{"formula": "Ca3AgSn3", "sg": "Imm2", "xc": "r2SCAN", "r2SCAN resistivity of a square wire of width 8 nm at 300 K [μΩ cm]": 64.2}
{"formula": "Ba2ZnO2I2", "sg": "C2/m", "xc": "HSEsol, of the electrons alone, at long wavelengths", "optical anisotropy Δn": 0.076, "real part of the refractive index": 1.992}